First-principles data

With PBEsol, we obtain for the point defect Cu_{Pd} (next to 8 Pd and 4 W) in Pd₇W (I4/mmm) (doped with 3.57% copper) an electronic density of states near the Fermi level (within about 0.4 eV) of 0.837 states/eV per atom.

Calculations on a film, in (101̄1) orientation, of AlP₃ (slab thickness of about 10 Å) with r2SCAN yield an ionization energy of 4.73 eV.